| compound | symmetry | case | theory | mean atomic volume [A^3/atom] |
|---|---|---|---|---|
| In2 Lu1 Ni1 | Cmcm | - | r²SCAN | 19.9 |
| Au1 Ge1 Sm1 | Cmc2₁ | (0001) in-plane biaxial strain of -1% | SevenNet-0 (machine-learned potential) | 22.3 |
| Cd5 S1 Se1 Te3 | R3m | - | Stillinger-Weber (force field) | 30.7 |
| Al1 Ta2 W5 | Pm | - | r²SCAN | 16.3 |
| Ag5 Cl1 Se2 | C2/m | (001) in-plane biaxial strain of +0.8% | PET-OMat-S (machine-learned potential) | 22.2 |
| O3 Ti1 | Cmcm | - | GFN1-xTB (tight binding) | 9.2 |
| Au1 Br2 I3 Tl2 | P-1 | - | r²SCAN | 37.7 |
| Ti3Cu2AgS8 | R-3m | - | r2SCAN+SOC | 18.3 |